DFT results

DFT-PBEsol gives interstitial B at the Σ9 (221)[1-10] symmetric tilt grain boundary in CsCl-type NiAl (boron at an areal density of one atom per 0.25 nm² of interface, tensile loading normal to the interface at 0 K, no transverse strain allowed, 56-site bicrystal with a minimum width of 4.0 Å and interfaces 14 Å apart) (remark: not checked against measurements; a lower structure of the boundary may exist) a last normal stress before it first gives way of 17.5 GPa.
DFT-r2SCAN predicts that Pb substituting for Al at the Σ7 (321)[-111] symmetric tilt grain boundary in fcc Al (lead at an areal density of one atom per 0.30 nm² of interface, tensile loading normal to the interface at 0 K, no transverse strain allowed, 52-site bicrystal with a minimum width of 4.9 Å and interfaces 14 Å apart) (remark: not checked against measurements) has a last normal stress before it first gives way of 2.2 GPa.